Simulation summary

We ran DFT (PBEsol) on a neutral missing O atom (2-fold site) in Ag2O3 (Fdd2, no. 43) (oxygen-rich, 30 atoms/cell) and found that its E_f is 0.55 eV.
We ran r2SCAN meta-GGA on the RuCu2Al6(10-10) surface (P-3m1, no. 164) (d_slab = 10.6 Å) and found that its work function Φ is 4.45 eV.
We ran DFT (PBEsol) on the AlNO4(001) surface (P21, no. 4) (d_slab = 7.9 Å) and found that its surface energy per unit area is -1.08 J/m2.
When a neutral missing W atom in WTiO4 (Pnc2, no. 30) (24-site supercell) is calculated with r2SCAN meta-GGA (remark: doubtful), the near-Fermi-level density of states (DOS, window half-width ≈ 0.4 eV) is 0.287 states/eV per atom.
We ran PET-OMat-S (machine-learned potential) on the CrFe2(10-10) surface (P-3m1, no. 164) (d_slab = 3.4 Å) and found that its surface energy per unit area is 2.78 J/m2.
When Ca-site Na in Ca2ZnP2 (I4/mmm, no. 139) (sublattice concentration 1/10) is calculated with DFT-LDA (remark: doubtful: it includes the strain energy of another functional's geometry), the substitution energy is 2.18 eV.
When a (001) film of InTaO4 (about 8 Å thick, with Te for the outermost O) is calculated with revTPSS, the ionization potential (IP) is 4.78 eV.
When the FePd(11-20) surface (R-3m, no. 166) (d_slab = 6.7 Å) is calculated with DFT (PBE) (remark: doubtful: it includes the strain energy of another functional's geometry), the surface energy per unit area is 1.82 J/m2.
We ran AM05 on Hf6W6Bi3Sb (R3, no. 146) and found that its near-Fermi-level density of states (DOS, window half-width ≈ 0.4 eV) is 0.602 states/eV per atom.
When the ordered Cd0.5Hg0.5Te(100) surface (Pmn21, no. 31) (d_slab = 6.9 Å) is calculated with TPSS, the ionization potential (IP) is 5.28 eV.
When a neutral missing O atom (next to 2 Nb) in Ba2NbTiO6 (P4/mmm, no. 123) (30-site supercell) is calculated with DFT (PBEsol), the near-Fermi-level density of states (DOS, window half-width ≈ 0.4 eV) is 0.322 states/eV per atom.
We ran DFT-LDA on the Ti2Sn(11-20) surface (P63/mmc, no. 194) (d_slab = 7.0 Å) (remark: doubtful: it includes the strain energy of another functional's geometry) and found that its surface energy per unit area is 1.70 J/m2.